Calculated properties

When Ag5SnPbO6 in P312 ([11-20] axis strained uniaxially by -2.25%) is calculated with MACE-MPA-0 (machine-learned potential), the mean atomic volume is 15.1 Å³/atom.

We ran SevenNet-l3i5 (machine-learned potential) on MgZnTe2 in R3m and found that its mean atomic volume is 32.1 Å³/atom.